First-principles data

## CHCHCHC* → CHCHCH* + C* on Rh(100)
rev-vdW-DF2 results
remark: this method missed its lab check
transition-state energy relative to the adsorbed reactant: 0.69 eV

## bond cleavage in NH3* to yield NH2* and H* on Ir(211) with an acetylacetonate adlayer of 1.6 ligands nm⁻², 1.82 nm² cell, acac: acetylacetonate
r2SCAN+rVV10//rev-vdW-DF2 results
remark: the same calculation in rev-vdW-DF2 missed its lab check on clean surfaces' barriers; the layer rearranges into a lower form than its reference; the layer has a lower arrangement that the search missed; counts from the reactant's rearranged layer; the search may have missed a lower arrangement of the layer
transition-state energy relative to the adsorbed reactant: 1.16 eV